Calculated properties

With rev-vdW-DF2, we obtain for an ordered monolayer of the amine C18H39N (R-NH2 → RNH2*, R = octadecyl) on pristine (100) face of TiN (coverage 4.48 molecules nm⁻², 2 per surface cell) (remark: this kind of calculation missed its lab check; such tilts were far too large) an average tail tilt angle from the surface normal of 37.5 degrees.
Calculations on an ordered monolayer of the carboxylic acid C12H24O2 (R-COOH → RCOO* + ½ H2, R = undecyl) on bare Cu(100) (4.51 molecules per nm², 2 per cell) with rev-vdW-DF2 (remark: this kind of calculation missed its lab check; such tilts were far too large) yield an average tail tilt angle from the surface normal of 35.5 degrees.
With rev-vdW-DF2, we obtain for an ordered monolayer of the amine C4H11N (R-NH2 → RNH2*, R = butyl) on bare α-Al2O3(0001) (3.41 molecules per nm², 2 per cell) (remark: this kind of calculation missed its lab check; such tilts were far too large) an average tail tilt angle from the surface normal of 64 degrees.